MoO2Cl2 on clean Mo(110), molecularly adsorbed at 0.89 per nm² by r2SCAN+rVV10 (remark: partly dissociated, with a bond stretched by over 18%; at best metastable, as a reacted form is lower in r2SCAN+rVV10) => deformation energy of the surface 0.99 eV, deformation energy of the adsorbate 8.82 eV, interaction energy of the deformed adsorbate and surface -14.87 eV, nonlocal dispersion term of the adsorption energy -0.72 eV, zero-point energy change on adsorption -0.02 eV, highest harmonic wavenumber of the adsorbate 593 cm-1
hydroxylated α-Al2O3(0001), with 15.3 bridging OH per nm², N atom (in C6H6N; bonded to H and C, and to 2 Al of the surface; donating 2 H bonds to O) of the adsorbed product of the step OH* + aniline → NHPh* + H2O, coverage 0.73 per nm² by PBEsol ΔSCF on r2SCAN+rVV10 geometries (remark: not checked against measurements; the product may have lower forms) => core-level N 1s binding-energy shift (relative to N bonded to 2 H and C in gaseous aniline) -3.67 eV
Ti (titanium) (P6_3/mmc, No. 194), close-packed steps (A and B in turn) on the (0001) surface, vicinal (01-14), 5.0 Å terraces, step height 1 ML, no reconstruction, avg. of 2 alternating steps by RPBE on rescaled PBEsol geometries (remark: such dipoles came out smaller than the few measured ones) => step dipole moment per period (positive if it lowers the work function) 0.342 D
N occupying the oxygen site in a-InGaZnO4, O site with Zn–O = 1.91 Å and In–O = 2.16, 2.16, 2.29 Å before defect formation by HISS (remark: a learned potential made the glass; not checked against measurements, and a related check on crystals missed; a single hole may be bound too weakly; one site in one model) => transition level below conduction band (+1/0) 1.85 eV, transition level below conduction band (0/-1) 1.26 eV, transition level above valence band (+1/0) 1.58 eV, transition level above valence band (0/-1) 2.17 eV
reaction SiCH3* + H* → CH4* + Si* on Si-terminated MnP-type RhSi(011) (axes b < a < c) by rev-vdW-DF2 => C-Si distance in the transition state (breaking bond) 2.17 Å, C-H distance in the transition state (forming bond) 1.45 Å, magnitude of the transition state's imaginary frequency (rigid slab) 1116 cm-1, net Bader charge on the adsorbate in the transition state 0.37 e, zero-point correction to the forward barrier -0.06 eV
the gas-phase dissociation VO2⁻ → VO + O⁻ by ωB97M-V//ωB97X-D3(BJ) (remark: not checked against measurements; unsure, as CCSD(T) disagrees) => dissociation energy at 0 K 5.82 eV
(334)[1-10] symmetrical tilt grain boundary in C11b MoSi2 by RPBE (remark: not checked against measurements) => work of separation 2.51 J/m²
CH2CC adsorbed on Si-terminated IrSi(011) (axes b < a < c) by optB88-vdW//rev-vdW-DF2 (remark: the same calculation in rev-vdW-DF2 missed its lab check) => formation energy (against CH4(g) and H2(g)) 4.52 eV
WC (tungsten carbide) (P-6m2, No. 187), diffusion of interstitial Co by PBEsol on r2SCAN geometries (remark: not checked against measurements) => migration barrier (within the (001) plane) 3.02 eV, upper bound on the migration barrier (in all three dimensions) 5.59 eV, solution energy at the highest saddle (against bulk Co) 8.53 eV
gas-phase reaction MoOBr2 → MoOBr + Br by rev-vdW-DF2//PBE0-D3(BJ) (remark: not checked against measurements) => reaction enthalpy at 298 K 381.8 kJ/mol
AlH2Cl(a) → AlH2(a) + Cl(a) on the Ru(0001) facet by rev-vdW-DF2 (remark: this method missed its lab check; the saddle is mainly another motion than the bond's breaking) => activation barrier from the adsorbed reactant 0.69 eV, energy of the transition state relative to the gas-phase reactant -2.90 eV
Mg-doped polar orthorhombic ZrO2 (Pca2₁) with Mg on 6.25% of cation sites and charge-compensating vacancies on 3.12% of O sites, stress-free, single Zr30Mg2O62 special quasirandom structure, collective polarization reversal through the Pbcm intermediate with oxygen crossing the cation planes by DFT-PBEsol (remark: the same calculation in r2SCAN+rVV10 missed its lab check; real films switch at far lower fields) => intrinsic coercive field from the path's steepest slope (forward) 21.4 MV/cm, intrinsic coercive field from the path's steepest slope (backward) 12.6 MV/cm
Rh (rhodium) (Fm-3m, No. 225), free-standing 1.76 nm thick (111) film, slab of 8 atomic layers, ordered H adlayer (8 atoms/nm²) on the top surface, 300 K, transport along [1-21] by RPBE on rescaled r2SCAN geometries (remark: not checked against measurements; functionals differ widely on its moments) => ballistic conductance per width (Fermi level shifted by -0.2 eV) 39.8 G₀/nm, ballistic conductance per width (Fermi level shifted by -0.1 eV) 37.7 G₀/nm, ballistic conductance per width (Fermi level shifted by +0.1 eV) 38.4 G₀/nm, ballistic conductance per width (Fermi level shifted by +0.2 eV) 37.1 G₀/nm
surface reaction Al(C2H5)3Cl_ads → Al(C2H5)3_ads + Cl_ads on CoAl(110), Al/Co termination by harmonic transition-state theory on optB88-vdW//rev-vdW-DF2 (remark: the same calculation in rev-vdW-DF2 missed its lab check on barriers) => log10 of the forward rate constant in s⁻¹ (200 °C) 11.6, log10 of the forward rate constant in s⁻¹ (300 °C) 11.7, log10 of the forward rate constant in s⁻¹ (400 °C) 11.9, log10 of the backward rate constant in s⁻¹ (300 °C, per site at unit coverages) 5.6
the reaction BCl2* → BCl* + Cl* on Co(0001) by r2SCAN+rVV10//rev-vdW-DF2 (remark: the same calculation in rev-vdW-DF2 missed its lab check; the saddle has no imaginary mode on a rigid slab; the saddle is mainly another motion than the bond's breaking) => activation barrier from the adsorbed reactant 0.00 eV
CH3C(C)CH3 bound to the (001) face of β-Mo2N terminated by both molybdenum and nitrogen by rev-vdW-DF2 => net Bader charge on the adsorbate -1.03 e, work function change on adsorption (one adsorbate per 1.08 nm²) -0.16 eV, highest harmonic wavenumber of the adsorbate 2970 cm-1
RuAl (ruthenium aluminide) (Pm-3m, No. 221), Au diffusion via vacancies, occupying the Ru lattice site, associated with a missing Ru atom by PBEsol on r2SCAN geometries (remark: not checked against measurements; an upper bound; activation energies built on it missed their lab check) => migration barrier (in all three dimensions) 2.55 eV, top of the highest hop in which the guest moves (above the lowest guest-vacancy pair) 2.11 eV
aqueous conversion of [WO2F2(OH)(H2O)]⁻ (distorted octahedral, singlet) to [WO2F2(OH)]⁻ (trigonal bipyramidal, singlet), reaction balanced with liquid water by r2SCAN-D4/SMD//B3LYP-D4 with no outer waters (remark: not checked against measurements) => standard Gibbs energy change at 25 °C 5.2 kJ/mol
aqueous-phase ligand exchange between [NbO(OH)3(H2O)2] and NH3 yielding [NbO(NH3)(OH)3(H2O)] + H2O by LC-ωPBE-D3(BJ)/SMD//B3LYP-D4 with no outer waters (remark: not checked against measurements, and ωB97M-V/SMD's mean absolute error on binding constants is 8.1 log units) => log10 of the equilibrium constant at 25 °C 4.3
HfO2 with the monoclinic P21/c structure and 75% cationic substitution by Zr, zero stress, one Zr24Hf8O64 special quasirandom structure (SQS) by DFT-HSE06 => shortest edge of the pseudocubic cell 5.144 Å, middle edge of the pseudocubic cell 5.191 Å, longest edge of the pseudocubic cell 5.318 Å
gaseous MoFCl5⁻, doublet, anion of: pentachlorofluoromolybdenum by ωB97X-D3(BJ) => zero-point energy 0.234 eV, lowest harmonic wavenumber 77 cm-1, highest harmonic wavenumber 656 cm-1
lone molybdenum adatom on a pseudomorphic Pt monolayer film on Ir(111) by DFT-PBEsol (remark: not checked against measurements; functionals disagree on its spin; the added element's arrangement is assumed) => hopping diffusion barrier in the easiest direction 0.219 eV
strontium-doped tetragonal Hf0.5Zr0.5O2 (space group P42/nmc) with Sr on 6.25% of its cation sites and compensating vacancies on 3.12% of its O sites, film constrained in plane to the (111) net of the polar phase, biaxially strained by -2%, own lowest-energy orientation, alloy modeled by one Hf15Zr15Sr2O62 SQS by r2SCAN+rVV10 (remark: not checked against measurements; the tetragonal cell is distorted, and is tetragonal only on average) => mean optical permittivity 4.78
a-Si3N4 with chemisorbed MoOF3 (NH2: 4.3 nm⁻², NH: 4.3 nm⁻², formed via N-H* + MoOF4 → N-MoOF3* + HF), reaction MoOF3* + H2 → MoHOF2* + HF, surface cell area 1.16 nm², p = 10 Pa by transition-state theory on optB88-vdW//r2SCAN+rVV10 (remark: not checked against measurements; an unconfirmed saddle; its edge-sharing tetrahedra may be unusually reactive; one patch of a glass that a learned potential made; the slab has a lower form; with estimated vibrations) => log10 of the net rate per site in s⁻¹, ignoring competing reactions (150 °C) -14.7, log10 of the net rate per site in s⁻¹, ignoring competing reactions (250 °C) -11.2, log10 of the net rate per site in s⁻¹, ignoring competing reactions (350 °C) -8.7, log10 of the net rate per site in s⁻¹, ignoring competing reactions (450 °C) -6.9
BN (boron nitride) (F-43m, No. 216), Frank partial of vacancy type, partial with b = 1/3⟨111⟩ bounding a (111) stacking fault, ξ ∥ ⟨110⟩, lowest-energy core of those found, dipole supercell with cores 12 Å apart by HSE06 on r2SCAN geometries (remark: not checked against measurements; the cell has little or no gap, so it may not be converged; a split core, whose energy depends on the cell) => line energy (core, elastic and stacking fault parts, mean of the B and N cores) 3.730 eV/Å
hafnium copper phosphide Hf4CuP (P4/mcc, No. 124), r2SCAN-optimized geometry by LAK + Boltzmann transport with a constant relaxation time (remark: the same calculation in r2SCAN missed its lab check on Hall coefficients for a constant mean free path) => ordinary weak-field Hall coefficient at 295 K (negative if electron-like) (field along a) 2.05 ×10⁻¹⁰ m³/C, ordinary weak-field Hall coefficient at 295 K (negative if electron-like) (field along c) 3.71 ×10⁻¹⁰ m³/C, ordinary weak-field Hall coefficient at 295 K (negative if electron-like) (averaged over directions) 2.60 ×10⁻¹⁰ m³/C
amorphous indium-zinc oxide (1:5 In:Zn), 12 In atoms, quenched structure 2, no defects by DFT-r2SCAN (remark: not checked against measurements; a learned potential made the glass) => standard deviation over atoms of the initial-state In 1s shift 0.41 eV, lowest initial-state In 1s binding-energy shift (relative to their mean) -0.76 eV, highest initial-state In 1s binding-energy shift (relative to their mean) 0.59 eV
the aqueous reaction H2O + SiH(OH)(SiH3)2 → Si(OH)2(SiH3)2 + H2, undissociated molecules at 1 mol/L in pure water, no explicit solvent by DLPNO-CCSD(T)/CBS//B3LYP-D4 plus ωB97M-V/SMD solvation (remark: checked against only a few measurements) => Gibbs energy of reaction at 25 °C -71.4 kJ/mol
Cu2O (cuprous oxide) (Pn-3m, No. 224), W-on-Cu substitution by DFT-r2SCAN => Bader charge of the W atom (defect charge +1) 1.43 e, Bader charge of the W atom (defect charge 0) 1.28 e, Bader charge of the W atom (defect charge -1) 1.17 e
TiCl2 + F channel of gas-phase TiFCl2 dissociation by r2SCAN-D4//ωB97X-D3(BJ) (remark: not checked against measurements) => bond dissociation energy at 0 K 6.26 eV
α-cristobalite SiO2(101) with 4.9 single silanols per nm², reaction O-Hf(C5H5)(NMe2)2* + O3 → O-Hf(C5H5)(NMe2)(NMeCH2-OOOH)* (oxidant's insertion; following O-H* + HfCp(NMe2)3 → O-Hf(C5H5)(NMe2)2* + HNMe2; the grafted Hf is bonded to one O of the surface), 1.63 nm² cell by rev-vdW-DF2//r2SCAN+rVV10 (remark: not checked against measurements) => reaction energy (from the separated reactants to the product) -2.40 eV
gas-phase ligand exchange between CrO2Cl2 and Zn(C2H5)2 to form CrO2(C2H5)Cl and Zn(C2H5)Cl by ωB97X-D3(BJ) => activation entropy at 298 K and 1 bar (from separated reactants, singlet path) -184.9 J/(mol K), zero-point contribution to the activation enthalpy (from separated reactants, singlet path) 2.3 kJ/mol